Calculated properties

Calculations on the Zn(In)-Zn(In) associate in cubic indium oxide (charge -1, spin 1/2, on the In site with 6 O at a mean 2.18 Å and the In site with 6 O at a mean 2.19 Å, about C1 symmetry, nucleus: Zn with 6 O at 2.07 to 2.25 Å, part of the defect, 2.07 Å from the atom with the most spin) with hybrid DFT (HSE06) (remark: this charge is never the stable one; the isotropic part lacks core polarization) yield a ⁶⁷Zn principal hyperfine coupling constant (smallest in magnitude) of -21.9 MHz, a ⁶⁷Zn HFC tensor eigenvalue of intermediate magnitude of -25.6 MHz and a ⁶⁷Zn A-tensor principal value (largest by magnitude) of -28.2 MHz.